- hydroxylated monoclinic HfO$_2$ (-111) facet with 2.3 terminal OH and 2.3 μ-OH groups per nm², surface Hf atom (bonded to 6 O, and to N of the adsorbate; 1.6 Å below the adsorbate-free surface's top heavy atom) beside intact adsorbed pyridine, coverage 0.76 per nm²: r²SCAN on r²SCAN+rVV10 geometries Bader atomic charge q(Hf) in the electronic ground state 2.67 e, Hf Bader charge (core-hole state, incl. hole charge) 2.80 e